compound & system & theory & remark & shift of the electron barrier (doped less clean) [eV] \\
\hline
interfacial sulfur impurity on silicon lattice sites, TiSi(001) on Si(111) & 1.95×10¹⁴ per cm² & HSE06 & a lone dopant may differ; an idealized interface; the same calculation in r2SCAN failed its lab check & -0.12 \\